Relaxed structures from a DFT study of Si on Ga's site at the Ga core of the 30° Shockley partial in GaP (F-43m)

They can include metastable forms and reference structures, such as a clean host or a free molecule. Learned potentials proposed many of the starting structures, and made any amorphous part.

The defect in the dipole's cell (Ga287P288Si, charge -1), relaxed in r2SCAN:
576
Lattice="20.6184 -18.908 0.9328 19.5518 18.908 -0.8187 0 0 15.4207" pbc="T T T"
P 12.015 9.041 -0.351
Ga 27.626 9.843 -0.272
P 16.531 5.893 -0.183
Ga 25.437 6.683 -0.199
P 18.741 9.035 -0.159
P 25.414 9.036 -0.198
Ga 14.258 9.819 -0.229
Ga 20.969 9.821 -0.15
P 14.285 12.189 -0.202
P 23.222 5.892 -0.148
Ga 18.76 6.674 -0.149
P 20.976 12.18 -0.113
Ga 16.53 12.966 -0.126
Ga 23.202 12.972 -0.138
P 23.232 15.329 -0.063
Ga 14.572 0.376 0.034
P 16.589 15.329 -0.041
Ga 18.833 16.131 -0.011
P 12.401 -0.426 0.067
Ga 25.83 -2.746 0.223
Ga 12.458 -2.784 0.254
P 30.41 -3.451 0.381
Ga 10.317 -6.012 0.453
Ga 30.405 -5.849 0.477
P 10.309 -3.702 0.455
P 8.076 -6.73 0.58
Ga 5.899 -2.766 0.71
Ga 32.659 -2.721 0.833
P 5.974 -0.399 0.891
Ga 3.809 0.403 0.941
P 39.614 -0.408 1.072
Ga 37.425 0.402 1.124
P 4.064 2.765 1.165
Ga 6.343 3.521 1.241
P 32.802 -0.327 1.277
P 6.388 5.896 1.325
Ga 33.182 3.589 1.451
P 33.192 5.935 1.482
Ga 8.643 6.653 1.49
P 10.974 2.687 1.613
P 30.944 2.834 1.628
P 13.159 5.885 1.649
Ga 28.756 6.734 1.608
P 28.747 9.073 1.633
Ga 10.894 9.851 1.552
Ga 13.199 3.514 1.719
P 26.557 5.909 1.722
Ga 15.394 6.671 1.73
P 15.385 9.038 1.712
Ga 24.301 9.82 1.739
P 17.724 2.746 1.828
P 24.401 2.751 1.833
Ga 19.941 3.531 1.84
Ga 26.6 3.554 1.77
P 19.884 5.89 1.787
Ga 22.104 6.676 1.78
P 22.08 9.032 1.774
Ga 17.621 9.819 1.767
P 17.638 12.182 1.803
P 24.298 12.171 1.774
Ga 19.872 12.971 1.824
P 9.149 -0.596 1.881
P 28.96 -0.343 1.879
Ga 24.534 0.394 1.928
P 19.919 15.331 1.906
Ga 22.152 16.134 1.89
P 15.663 -0.403 1.995
P 22.328 -0.403 1.966
Ga 11.245 0.343 1.965
Ga 17.862 0.389 1.967
P 18.009 -16.139 2.125
Ga 20.239 -15.341 2.096
P 20.236 -3.544 2.1
Ga 15.77 -2.76 2.115
Ga 22.456 -2.76 2.104
P 20.299 -12.98 2.167
Ga 15.864 -12.189 2.223
Ga 22.535 -12.194 2.18
P 15.867 -9.833 2.243
P 22.556 -9.829 2.203
Ga 18.089 -9.046 2.201
Ga 24.794 -9.048 2.248
P 18.069 -6.688 2.182
P 24.789 -6.678 2.218
Ga 13.613 -5.914 2.248
Ga 20.291 -5.903 2.168
P 13.569 -3.56 2.189
P 26.991 -3.511 2.196
Si 30.947 0.649 2.23
Ga 27.027 -5.887 2.286
Ga 29.234 -2.713 2.254
P 29.28 -9.867 2.385
Ga 11.425 -9.076 2.362
P 11.413 -6.738 2.382
P 31.534 -6.67 2.437
Ga 9.186 -2.855 2.362
Ga 6.964 -5.95 2.527
Ga 33.785 -5.915 2.645
P 6.973 -3.611 2.593
P 33.836 -3.543 2.73
Ga 36.107 -2.782 2.826
Ga 7.243 0.363 2.806
P 2.717 -0.404 2.861
Ga 0.528 0.402 2.917
P 36.321 -0.419 3.029
Ga 34.149 0.385 3.156
P 7.489 2.716 3.173
P 34.259 2.762 3.341
P 9.773 5.839 3.448
Ga 32.1 6.728 3.428
Ga 9.774 3.441 3.469
P 29.862 6.015 3.533
P 12.015 9.043 3.506
Ga 29.862 3.7 3.564
Ga 12.01 6.658 3.551
Ga 14.256 9.826 3.627
Ga 27.635 9.839 3.581
P 14.356 2.737 3.686
P 27.71 2.771 3.697
Ga 16.582 3.527 3.736
P 16.528 5.89 3.673
P 23.227 5.894 3.706
Ga 18.758 6.673 3.707
Ga 25.441 6.691 3.657
P 18.741 9.034 3.696
P 25.417 9.042 3.656
Ga 20.969 9.821 3.705
P 14.278 12.198 3.655
P 20.98 12.181 3.741
Ga 16.523 12.97 3.733
Ga 23.207 12.974 3.717
Ga 27.801 0.4 3.829
P 21.071 2.745 3.778
Ga 23.28 3.537 3.756
P 16.575 15.333 3.824
P 23.248 15.333 3.792
Ga 18.82 16.131 3.847
P 19.001 -0.401 3.898
P 25.619 -0.402 3.887
Ga 14.51 0.379 3.901
Ga 21.204 0.388 3.882
P 21.331 -16.138 4.016
Ga 23.579 -15.346 4.03
P 16.898 -3.548 4.044
Ga 19.108 -2.758 4.016
P 12.308 -0.422 3.953
Ga 16.921 -15.34 4.072
P 16.966 -12.98 4.136
P 23.644 -12.981 4.109
Ga 19.192 -12.192 4.103
P 19.204 -9.831 4.126
Ga 21.433 -9.047 4.126
P 21.416 -6.687 4.104
Ga 16.951 -5.903 4.109
Ga 23.647 -5.907 4.13
P 23.593 -3.546 4.054
Ga 12.441 -2.776 4.112
Ga 25.819 -2.754 4.091
Ga 25.892 -12.208 4.174
P 25.918 -9.835 4.188
Ga 14.759 -9.045 4.18
P 14.738 -6.694 4.165
P 28.173 -6.668 4.239
P 30.449 -3.454 4.244
P 12.547 -9.843 4.266
Ga 28.162 -9.053 4.288
Ga 10.288 -5.932 4.311
Ga 30.415 -5.85 4.331
P 10.252 -3.583 4.316
P 8.072 -6.725 4.435
Ga 5.927 -2.78 4.562
Ga 32.735 -2.748 4.67
P 6.076 -0.415 4.711
Ga 31.015 0.63 4.74
Ga 3.881 0.396 4.779
P 39.573 -0.406 4.939
Ga 37.376 0.399 5.007
P 4.078 2.762 5.016
P 33.046 -0.418 5.071
Ga 6.35 3.525 5.088
P 6.392 5.898 5.175
Ga 33.193 3.622 5.283
P 33.212 5.961 5.334
Ga 8.646 6.652 5.344
P 30.993 2.872 5.416
Ga 10.893 9.852 5.408
P 10.954 2.685 5.47
P 13.154 5.878 5.507
Ga 28.754 6.738 5.492
P 28.747 9.077 5.497
Ga 13.19 3.504 5.579
Ga 26.59 3.558 5.618
P 19.885 5.89 5.641
P 26.553 5.912 5.578
Ga 15.39 6.668 5.585
Ga 22.106 6.675 5.634
P 15.383 9.036 5.565
P 22.08 9.032 5.629
Ga 17.62 9.817 5.621
Ga 24.301 9.818 5.596
P 24.297 12.169 5.632
P 29.068 -0.344 5.707
P 17.727 2.747 5.682
P 24.393 2.75 5.69
Ga 19.944 3.531 5.696
P 17.639 12.18 5.656
Ga 19.873 12.971 5.677
Ga 22.155 16.136 5.739
P 15.676 -0.405 5.825
P 22.311 -0.405 5.83
Ga 17.872 0.389 5.807
Ga 24.509 0.393 5.806
P 19.922 15.331 5.756
Ga 11.146 0.344 5.865
P 17.999 -16.141 5.987
Ga 20.231 -15.343 5.955
P 20.295 -12.981 6.024
Ga 22.531 -12.194 6.036
P 18.07 -6.684 6.039
Ga 20.291 -5.902 6.024
P 13.572 -3.563 6.032
P 20.233 -3.544 5.958
P 26.997 -3.517 6.048
Ga 15.772 -2.762 5.962
Ga 22.452 -2.761 5.961
Ga 15.876 -12.173 6.078
P 15.873 -9.821 6.1
P 22.554 -9.83 6.058
Ga 18.094 -9.04 6.058
Ga 24.792 -9.05 6.104
P 24.788 -6.682 6.072
Ga 13.616 -5.916 6.096
Ga 27.026 -5.889 6.141
Ga 29.235 -2.69 6.087
P 29.28 -9.868 6.24
Ga 11.425 -9.076 6.203
P 11.414 -6.739 6.204
P 31.531 -6.67 6.298
Ga 9.176 -2.858 6.309
Ga 6.962 -5.954 6.387
Ga 33.782 -5.916 6.514
P 6.964 -3.615 6.466
P 33.827 -3.549 6.616
Ga 36.089 -2.768 6.696
P 2.736 -0.402 6.686
Ga 0.546 0.401 6.748
Ga 7.124 0.377 6.701
P 9.209 -0.587 6.752
P 36.249 -0.401 6.924
P 7.465 2.723 7.031
Ga 34.048 0.431 7.056
P 34.233 2.791 7.197
Ga 9.763 3.436 7.332
P 9.767 5.835 7.307
Ga 32.095 6.726 7.282
Ga 29.886 3.591 7.386
P 29.879 5.945 7.382
Ga 12.006 6.656 7.407
P 12.014 9.041 7.361
Ga 27.627 9.842 7.438
P 14.365 2.735 7.54
P 27.705 2.776 7.537
P 16.531 5.894 7.528
Ga 25.438 6.684 7.515
P 25.415 9.036 7.513
Ga 14.257 9.819 7.482
P 14.284 12.188 7.511
Ga 27.878 0.428 7.613
P 21.07 2.744 7.636
Ga 16.585 3.532 7.589
Ga 23.28 3.536 7.615
P 23.223 5.892 7.563
Ga 18.76 6.675 7.563
P 18.74 9.035 7.553
Ga 20.968 9.821 7.561
P 20.975 12.181 7.598
Ga 16.527 12.968 7.585
Ga 23.201 12.973 7.574
P 23.23 15.33 7.649
P 25.67 -0.393 7.719
Ga 14.572 0.376 7.745
Ga 21.188 0.386 7.743
P 16.586 15.33 7.672
Ga 18.83 16.131 7.7
P 12.402 -0.425 7.778
P 18.982 -0.4 7.758
P 21.336 -16.139 7.867
Ga 16.906 -15.339 7.932
Ga 23.584 -15.349 7.881
P 16.89 -3.545 7.9
P 23.597 -3.543 7.906
Ga 19.101 -2.758 7.872
Ga 25.825 -2.748 7.936
P 16.964 -12.978 7.992
P 23.645 -12.984 7.96
Ga 19.19 -12.192 7.96
Ga 25.894 -12.214 8.028
P 19.205 -9.831 7.982
P 25.917 -9.84 8.043
Ga 14.754 -9.044 8.037
Ga 21.433 -9.047 7.982
P 14.73 -6.692 8.022
P 21.418 -6.686 7.959
Ga 16.945 -5.901 7.965
Ga 23.648 -5.905 7.983
Ga 12.459 -2.784 7.964
P 12.536 -9.836 8.122
Ga 28.16 -9.055 8.143
P 28.168 -6.672 8.095
P 30.426 -3.451 8.096
Ga 10.318 -6.012 8.164
Ga 30.407 -5.842 8.187
P 10.31 -3.702 8.165
P 8.077 -6.731 8.29
Ga 5.898 -2.767 8.422
Ga 32.694 -2.705 8.537
P 5.971 -0.4 8.602
Ga 3.805 0.402 8.652
P 39.611 -0.408 8.781
Ga 37.419 0.399 8.835
P 32.866 -0.358 8.943
P 4.063 2.764 8.877
Ga 6.341 3.521 8.952
P 6.387 5.895 9.036
Ga 33.164 3.609 9.157
P 33.205 5.953 9.191
Ga 8.642 6.653 9.2
P 10.974 2.687 9.323
P 30.954 2.885 9.317
Ga 28.76 6.733 9.32
P 28.749 9.073 9.342
Ga 10.893 9.854 9.263
Ga 13.199 3.514 9.429
P 13.159 5.885 9.36
P 26.56 5.904 9.432
Ga 15.394 6.673 9.442
P 15.384 9.04 9.424
Ga 24.302 9.819 9.45
P 17.724 2.746 9.539
P 24.404 2.748 9.544
Ga 26.608 3.547 9.484
P 19.885 5.889 9.497
Ga 22.106 6.675 9.492
P 22.081 9.031 9.484
Ga 17.62 9.82 9.478
P 17.636 12.184 9.515
P 24.299 12.171 9.484
Ga 19.87 12.972 9.535
P 9.149 -0.596 9.591
P 28.889 -0.392 9.58
Ga 24.534 0.391 9.638
Ga 19.943 3.53 9.552
P 19.916 15.333 9.618
Ga 22.149 16.135 9.601
P 15.665 -0.402 9.706
P 22.327 -0.403 9.675
Ga 11.246 0.343 9.675
Ga 17.865 0.389 9.678
P 18.004 -16.141 9.836
Ga 20.233 -15.344 9.807
P 20.235 -3.544 9.81
Ga 15.771 -2.759 9.825
Ga 22.455 -2.761 9.813
P 20.297 -12.983 9.878
Ga 15.868 -12.177 9.933
Ga 22.532 -12.199 9.89
P 22.551 -9.835 9.913
Ga 18.092 -9.041 9.912
P 18.07 -6.685 9.892
P 24.779 -6.691 9.927
Ga 20.291 -5.902 9.878
P 13.57 -3.56 9.899
P 26.972 -3.538 9.903
Ga 29.2 -2.713 9.943
Ga 30.938 0.627 9.94
P 15.871 -9.824 9.954
Ga 24.788 -9.056 9.958
Ga 13.614 -5.913 9.958
Ga 27.013 -5.902 9.995
P 29.279 -9.868 10.095
Ga 11.426 -9.074 10.073
P 11.414 -6.737 10.092
P 31.532 -6.669 10.149
Ga 9.186 -2.856 10.072
Ga 6.965 -5.953 10.238
P 6.974 -3.613 10.304
Ga 33.784 -5.915 10.361
P 33.836 -3.55 10.447
Ga 36.102 -2.78 10.541
Ga 7.243 0.363 10.516
P 2.711 -0.404 10.573
Ga 0.52 0.401 10.63
P 36.326 -0.42 10.748
Ga 34.142 0.364 10.843
P 7.489 2.716 10.883
P 34.247 2.752 11.039
Ga 32.099 6.731 11.135
Ga 9.774 3.442 11.18
P 9.772 5.839 11.159
P 29.861 6.02 11.25
P 12.015 9.044 11.217
Ga 29.881 3.701 11.252
Ga 12.01 6.659 11.262
Ga 14.255 9.827 11.34
Ga 27.638 9.833 11.294
P 14.356 2.737 11.396
P 27.726 2.76 11.401
Ga 16.582 3.527 11.446
P 16.529 5.89 11.384
P 23.23 5.892 11.417
Ga 18.758 6.673 11.417
Ga 25.445 6.689 11.365
P 18.741 9.034 11.406
P 25.419 9.041 11.366
Ga 20.969 9.821 11.415
P 14.276 12.2 11.371
Ga 16.521 12.971 11.446
Ga 23.207 12.974 11.428
Ga 27.795 0.379 11.519
P 21.074 2.744 11.489
Ga 23.284 3.534 11.466
P 20.98 12.181 11.451
P 16.572 15.334 11.539
P 23.248 15.333 11.501
P 19.005 -0.4 11.61
P 25.607 -0.405 11.604
Ga 14.511 0.379 11.611
Ga 21.211 0.387 11.595
Ga 18.817 16.132 11.561
P 21.328 -16.139 11.728
Ga 23.577 -15.348 11.741
Ga 19.11 -2.757 11.727
P 12.309 -0.422 11.663
Ga 16.904 -15.346 11.78
P 16.964 -12.983 11.845
P 23.642 -12.983 11.819
Ga 19.189 -12.194 11.813
P 19.202 -9.833 11.837
Ga 21.431 -9.05 11.837
P 21.413 -6.689 11.814
Ga 16.952 -5.902 11.82
Ga 23.643 -5.91 11.839
P 23.587 -3.55 11.764
P 16.899 -3.546 11.755
Ga 12.442 -2.776 11.823
Ga 25.812 -2.757 11.794
Ga 25.89 -12.21 11.885
P 25.916 -9.837 11.898
Ga 14.76 -9.042 11.891
P 14.739 -6.692 11.876
P 28.17 -6.671 11.948
P 30.437 -3.448 11.943
P 12.548 -9.84 11.978
Ga 28.161 -9.054 11.998
Ga 10.289 -5.934 12.022
Ga 30.409 -5.84 12.038
P 10.252 -3.585 12.026
P 8.074 -6.729 12.147
Ga 5.927 -2.781 12.271
Ga 32.724 -2.74 12.377
P 6.075 -0.415 12.421
Ga 31.001 0.622 12.417
Ga 3.88 0.395 12.489
P 39.566 -0.406 12.658
Ga 37.367 0.397 12.724
P 4.078 2.761 12.726
P 33.041 -0.417 12.785
Ga 6.35 3.525 12.799
P 6.392 5.898 12.886
Ga 33.184 3.616 12.981
P 33.212 5.956 13.041
P 30.99 2.863 13.126
Ga 8.646 6.653 13.054
Ga 10.893 9.855 13.118
P 10.954 2.685 13.18
P 13.154 5.878 13.217
Ga 28.759 6.73 13.207
P 28.749 9.071 13.215
Ga 13.19 3.504 13.289
Ga 26.599 3.554 13.311
P 26.556 5.909 13.289
Ga 15.391 6.668 13.295
Ga 22.107 6.675 13.343
P 15.384 9.035 13.276
P 22.081 9.031 13.338
Ga 17.62 9.816 13.331
Ga 24.302 9.817 13.305
P 24.297 12.169 13.342
P 29.062 -0.343 13.421
P 17.727 2.746 13.392
P 24.399 2.749 13.401
Ga 19.945 3.531 13.405
P 19.885 5.889 13.351
P 17.64 12.179 13.366
Ga 19.874 12.97 13.387
Ga 22.156 16.136 13.449
P 15.676 -0.405 13.535
P 22.316 -0.404 13.549
Ga 17.873 0.389 13.517
Ga 24.517 0.392 13.523
P 19.924 15.331 13.466
Ga 11.146 0.344 13.575
P 17.992 -16.143 13.696
Ga 20.226 -15.345 13.665
P 20.293 -12.982 13.734
Ga 22.529 -12.195 13.747
Ga 20.291 -5.902 13.735
P 13.572 -3.564 13.743
P 20.234 -3.544 13.67
Ga 15.772 -2.762 13.672
Ga 22.454 -2.761 13.673
Ga 15.874 -12.174 13.784
P 15.873 -9.823 13.81
P 22.552 -9.831 13.768
Ga 24.79 -9.051 13.814
Ga 18.093 -9.041 13.768
P 18.07 -6.684 13.75
P 24.785 -6.684 13.782
Ga 13.616 -5.917 13.807
Ga 27.023 -5.891 13.847
P 26.991 -3.522 13.753
Ga 29.221 -2.681 13.782
Ga 11.425 -9.077 13.914
P 11.415 -6.74 13.916
P 29.28 -9.867 13.951
P 31.529 -6.665 14.005
Ga 9.176 -2.858 14.019
Ga 6.963 -5.955 14.096
Ga 33.777 -5.908 14.229
P 6.965 -3.616 14.176
P 33.816 -3.534 14.331
Ga 36.084 -2.768 14.409
P 2.737 -0.402 14.397
Ga 7.125 0.377 14.41
P 9.21 -0.587 14.457
Ga 0.548 0.402 14.459
P 36.234 -0.401 14.655
Ga 34.028 0.437 14.748
P 7.466 2.723 14.741
P 34.229 2.79 14.903
Ga 9.764 3.436 15.042
P 9.768 5.835 15.017
Ga 32.096 6.72 14.987
Ga 29.887 3.571 15.073
P 29.884 5.928 15.108
Ga 12.007 6.656 15.117
P 27.701 2.783 15.248
Ga 27.892 0.441 15.302
P 14.365 2.734 15.25
P 21.07 2.744 15.346
Ga 16.585 3.531 15.299
Ga 23.281 3.537 15.321
P 25.69 -0.391 15.445
P 18.981 -0.401 15.47
Ga 21.186 0.386 15.455
P 21.337 -16.139 15.577
Ga 16.908 -15.341 15.642
Ga 23.584 -15.348 15.59
P 16.889 -3.546 15.611
P 23.602 -3.54 15.619
Ga 19.101 -2.758 15.583
P 16.961 -12.981 15.702
P 23.645 -12.983 15.671
Ga 19.189 -12.193 15.67
Ga 25.894 -12.213 15.739
P 19.205 -9.832 15.692
Ga 14.753 -9.048 15.747
Ga 21.434 -9.047 15.693
P 14.73 -6.695 15.733
P 21.42 -6.685 15.67
Ga 16.945 -5.903 15.676
Ga 23.651 -5.903 15.694
P 12.536 -9.842 15.834
P 25.917 -9.839 15.753
P 28.167 -6.67 15.804
Ga 28.16 -9.054 15.854
